Crystal	Symmetry	System	Method	Ionization potential [eV]
orthorhombic BaLaAlO<sub>4</sub>(011) surface	#19	half a layer of O termination above O, from the bulk band edges	r2SCAN meta-GGA	4.98